Computed values

1. Hf₂Ni₄ZnGa, (101̄0)-oriented slab, ~10 Å thick: DFT-LDA density of states N(E) averaged over approximately EF ± 0.2 eV 0.572 states/eV per atom